Task: estimate the r2SCAN+rVV10 result for a chemically disordered alloy of V$_{0.25}$Ge$_{0.75}$S (Pnma, No. 62) (remark: The cell didn't keep the structure that is given, since its atoms moved up to 1.7 Å from their sites and it was strained by 5%, so its values are those of a distorted form).
Answer: mean lengths of the given structures bonds (Ge–S) 2.60 Å and mean lengths of the given structures bonds (V–S) 2.55 Å

Task: estimate the r2SCAN+rVV10 with HSE06 band edges result for a H$_{\mathrm{i}}$ center in Cu$_{2}$CdGeTe$_{3}$S (Cm, No. 8) (under the most favorable growth conditions for the defect) (remark: further charges may be stable).
Answer: formation energy with Fermi level at valence band top (charge +1) 1.27 eV and formation energy with Fermi level at valence band top (charge -1) 2.71 eV

Q: What does hybrid DFT (HSE06) give for the (101) CaMnSn surface (P4/nmm, No. 129) (outermost layer Ca, subsurface Mn, from the bulk band edges)?
A: The electron affinity is 2.06 eV.

Q: What does DFT (r2SCAN) give for HfTi$_{5}$N$_{5}$ (C2/m, No. 12)?
A: The nearest neighbours (Ti–N) is 2.03 Å and the nearest neighbours (Hf–N) is 2.16 Å.

Task: estimate the DFT (r2SCAN) result for N$_{\mathrm{O}}$–V$_{\mathrm{Al}}$ in theta-alumina (remark: N_O–v_Al(-4) may not be converged; N_O–v_Al can rearrange into a lower defect; v_Al(-3) may not be converged).
Answer: binding energy (positive if they attract) (N_O(-1) + v_Al(-3) → N_O–v_Al(-4)) -1.36 eV

Task: estimate the hybrid DFT (HSE06) result for the (100) surface of BaSrCu2S2F2 (P4mm) (ending in BaCuSF over SrCuSF, from the bulk band edges).
Answer: ionization energy 3.52 eV

Q: What does hybrid DFT (HSE06) give for Be$_{\mathrm{Ga}}$–Ca$_{\mathrm{Ga}}$ in wurtzite gallium nitride (remark: the host may rearrange around Be_Ga–Ca_Ga(+1))?
A: The net spin moment (charge +1) is 1 μB.

Q: What does hybrid DFT (HSE06) give for the (110) SrGaMoO$_{5}$ surface (C2/c, No. 15) (outermost layer O, subsurface Sr, from the bulk band edges)?
A: The ionization energy is 4.34 eV.

Q: What does DFT (r2SCAN) give for the (100) TbMgCo$_{4}$ surface (F$\bar{4}$3m, No. 216) (outermost layer 2 Co, subsurface Tb and, on the other side, outermost layer Mg, subsurface 2 Co)?
A: The mean surface energy is 1.91 J/m² and the mean tensile surface stress averaged over directions is 1.6 N/m.

Task: estimate the hybrid DFT (HSE06) result for the (010) V$_{4}$OF$_{11}$ surface (P1, No. 1) (outermost layer 2 F, subsurface V$_{2}$F$_{2}$, from the bulk band edges).
Answer: ionization energy 8.42 eV

Q: What does r2SCAN+rVV10 with HSE06 band edges give for a H$_{\mathrm{i}}$ center in CdZnTe$_{2}$ (Cm, No. 8)?
A: The transition level above valence band (+1/-1) is 0.91 eV and the transition level below conduction band (+1/-1) is 0.93 eV.

Q: What does r2SCAN+rVV10 with HSE06 band edges give for a C$_{\mathrm{As}}$ center in Al$_{2}$SbAs (P$\bar{4}$m2, No. 115) (under the most favorable growth conditions for the defect)?
A: The formation energy with Fermi level at valence band top (charge 0) is 2.01 eV and the formation energy with Fermi level at valence band top (charge -1) is 2.06 eV.